formula, symmetry, system, method, remark, shortest center-to-vertex distance in the Ti coordination polyhedron [angstrom], maximum first-shell Ti–neighbour separation r_max [angstrom]
Zr2SnTiTe8, "C2/m, No. 12", -, r2SCAN+D3(BJ), -, 2.789, 2.837
ordered Zr0.5Ti0.5N, "C2/m, No. 12", -, DFT-r2SCAN, -, 2.128, 2.279
ordered Hf0.5Ti0.5Br3, "P-31m, No. 162", +1.5% biaxial strain in the (11-20) plane, r2SCAN+D3(BJ), "doubtful: the run may have ended in a false, metastable or unconverged electronic or spin state", 2.608, 2.611
TiMo4, "C2/m, No. 12", -, DFT-r2SCAN, -, 2.711, 2.776
HfSn2TiS8, C2/m, -, DFT-HSE06, -, 2.434, 2.483